{"compound": "palladium", "experimental value": "longitudinal speed of sound = 4540 m/s (fcc, 293 K), transverse speed of sound = 1900 m/s (fcc), Debye temperature = 274 K (low-temperature value)", "method": "PET-OMAD-S (machine-learned potential)", "aggregate compressional wave velocity VP [km/s]": 4.526, "S-wave velocity of the polycrystalline material [km/s]": 1.631, "Debye temperature ΘD from the average sound velocity [K]": 226.0}
{"compound": "Zn2Re2O7", "space_group": "Fd-3m", "method": "PET-OMat-S (machine-learned potential)", "aggregate compressional wave velocity VP [km/s]": 5.501, "S-wave velocity of the polycrystalline material [km/s]": 2.863, "Debye temperature ΘD from the average sound velocity [K]": 417.6}